{"formula": "SrYBS4", "sg": "P21/m", "xc": "HSE06", "calculated least direct gap [eV]": 2.94, "calculated band gap with spin-orbit coupling [eV]": 2.63}
{"formula": "trigonal BaSrPuO6", "sg": "No. 149", "xc": "HSE06", "calculated least direct gap [eV]": 2.46, "calculated band gap with spin-orbit coupling [eV]": 1.99, "calculated least direct gap with spin-orbit coupling [eV]": 1.99}
{"formula": "orthorhombic Na2S", "sg": "No. 62", "xc": "r2SCAN", "calculated least direct gap [eV]": 2.90}
{"formula": "natroxalate (Na2C2O4)", "xc": "HSE06", "calculated least direct gap [eV]": 5.18, "calculated band gap with spin-orbit coupling [eV]": 5.18}